HSE06 run on Cd5ZnSe4Te2 (space group Cm, #8), neutral Se vacancy (V_{Se}) (site 3 of 4), vs. pure elements, 36 atoms/cell finished: formation energy = 3.1 eV